(111) CuCd2InS4 surface (I-42m) / r²SCAN+rVV10 (remark: may be polar) / surface formation energy 0.8 J/m2
(0001) calcium bismuthide surface (P-3m1) / r²SCAN+rVV10 / surface formation energy 0.5 J/m2
(10-1) Rb2N2Cl surface (C2/m) / r²SCAN+rVV10 / surface formation energy 0.2 J/m2
(110) Ta2O2(Se2O5)(SeO3)2 surface (Pc) / r²SCAN+rVV10 (remark: may be polar) / surface formation energy 0.7 J/m2